Computed values

Compound	Space group	System	Functional	Remark	Result
Ti4TaRu	C2/m	-	r2SCAN+D3(BJ)+SOC	doubtful: it includes the strain energy of another functional's geometry	heat of formation -0.28 eV per atom
Fe4PtNi	-	film with its surfaces parallel to the (110) planes, approximately 8 Å thick, indexed in the unit cell of the ordered structure	HSEsol	-	net spin moment 2.29 μ_B/atom
Sc3BC3	P4/mmm	(110) surface, 4.7 Å film	r2SCAN meta-GGA	-	VBM depth below vacuum 3.54 eV
ordered Mg0.4Cd0.4Hg0.2Se0.2Te0.8	C2	-	PET-OMat-S+D3(BJ) (machine-learned potential)	-	aggregate shear-wave velocity V_S 1.522 km/s; Debye temperature Θ_D from the average sound velocity 159.7 K
In2Al	Fddd	-	r2SCAN+rVV10	doubtful: it includes the strain energy of another functional's geometry	heat of formation 0.09 eV per atom
ordered PbS0.5Se0.5	I4_1/amd	(110)-oriented surface, slab thickness = 8.5 Å	HSE06 hybrid DFT	-	nearest-neighbor distance averaged over all atoms 2.757 Å; z_max − z_min of the slab's atomic positions 6.515 Å; shortest nearest-neighbor distance 2.721 Å
W	Pm-3n	Na substituting for W (14-fold site), 1 in 32	r2SCAN+SOC	doubtful: it includes the strain energy of another functional's geometry	substitutional energy 4.40 eV
PbAt2	P6_3mc	2D sheet, 4-layer	r2SCAN+rVV10	doubtful	hole effective mass (harmonic mean over directions) 4.667 m0
AuCrTe2	R-3m	(11-20)-oriented surface, slab thickness = 5.9 Å	AM05	doubtful: it includes the strain energy of another functional's geometry	E_surf 0.49 J m-2
purple plague (AuAl2)	Fm-3m	Na_Al defect, Na doping level: 3.12%	TM	doubtful	near-Fermi-level density of states (DOS, window half-width ≈ 0.4 eV) 0.347 states/eV per atom
ScAg2Sb	P4/mmm	Ta_Sc defect, 1/8 substitution	AM05	-	near-Fermi-level density of states (DOS, window half-width ≈ 0.4 eV) 0.355 states/eV per atom
KCN (potassium cyanide)	Cc	(010)-oriented surface, slab thickness = 10.9 Å	HSE06 hybrid DFT	-	VBM depth below vacuum 7.06 eV
HfRhAs	Pnma	(001)-oriented surface, slab thickness = 11.3 Å	optB86b-vdW	-	near-Fermi-level density of states (DOS, window half-width ≈ 0.2 eV) 0.395 states/eV per atom
InGa2AlP4	P3m1	(11-20) surface, 7.8 Å film	BLYP+D3(BJ)	-	calculated direct band gap 2.005 eV
ScAuZnIn	F-43m	(110)-oriented surface, slab thickness = 9.4 Å	DFT (PBEsol)	-	E_surf 1.04 J m-2
Ru3Ir2Co	P-3m1	-	PBEsol+DMFT	-	maximum dynamically screened moment of a d shell in the paramagnetic state 0.555 μB; largest instantaneous d-shell magnetic moment 1.600 μB